| crystal | space group | functional | remark | result |
|---|---|---|---|---|
| Mo3Al | Pm-3n | PBEsol + non-self-consistent spin-orbit coupling on rescaled r²SCAN geometries | not checked against measurements | area-normalized bulk ballistic conductance G_bal/A along [010] at room temperature 0.554 ×10¹⁵ S/m² |
| Mo2N (dimolybdenum nitride) | I41/amd | RPBE on rescaled r²SCAN geometries | not checked against measurements | area-normalized bulk ballistic conductance G_bal/A along [100] at room temperature 0.923 ×10¹⁵ S/m² |